Computed values

P atom dissolved interstitially in amorphous Ti₄₂C₁₇N₄₁, inserted into the largest voids, then relaxed, average over sites / RPBE on r²SCAN geometries (remark: not checked against measurements; a learned potential made the glass) / dissolution energy relative to bulk P: 0.73 eV
Al atom dissolved interstitially in amorphous SiO₂, total cell charge 0, mean over cells of the lowest-energy site / r²SCAN (remark: not checked against measurements; a learned potential made the glass) / dissolution energy relative to bulk Al: 1.53 eV / solution energy relative to a free Al atom: -2.06 eV
NiSi [Pnma, orthorhombic], one Cl atom captured by the Ni monovacancy, Cl coordination: 5 Ni + 1 Si, one Si shifted from Si site to Ni site, includes vacancy creation, reference states: gaseous Cl₂ for Cl, pure element for removed Ni / r²SCAN+rVV10 on rescaled r²SCAN geometries (remark: not checked against measurements) / solution energy E_sol excluding zero-point energy: 4.56 eV / ΔE_sol (with r2SCAN ZPE correction): 4.58 eV
extra Sr atom in OSG (SiCOH) with a methyl group on every Si, charge state q = +1, electron chemical potential at midgap, average over the cells' most stable sites / r²SCAN+rVV10 on r²SCAN geometries (remark: not checked against measurements; the glass is a bond-switching model) / dissolution energy relative to bulk Sr: -0.30 eV / solution energy relative to a free Sr atom: -2.27 eV